Calculated properties

normal spinel Mg2SnO4 in Fd-3m, holes / HSE06 + SOC / Seebeck coefficient at room temperature and a carrier concentration of 1e+18 cm⁻³ 724 μV K⁻¹ / Seebeck coefficient at room temperature and a carrier concentration of 1e+19 cm⁻³ 526 μV K⁻¹ / Seebeck coefficient at room temperature and a carrier concentration of 1e+20 cm⁻³ 330 μV K⁻¹ / Seebeck coefficient at room temperature and a carrier concentration of 1e+21 cm⁻³ 149 μV K⁻¹
NiYBC in P4/nmm / r2SCAN + SOC (remark: The undoped crystal's own electrons and holes change the coefficient by 10 μV/K or more up to 10²¹ per cm³ at 300 K, up to 10²¹ at 600 K and up to 10²¹ at 900 K, and the second set's often at heavier doping and lower temperature too. Those values, of which some even have their sign reversed, hang on the overlap, and on giving electrons and holes the same relaxation time. r2SCAN can close a real gap. HSE06 gives these bands no gap) / 300 K thermoelectric power (TEP) without doping -5 μV K⁻¹ / 600 K thermoelectric power (TEP) without doping -9 μV K⁻¹ / 900 K thermoelectric power (TEP) without doping -13 μV K⁻¹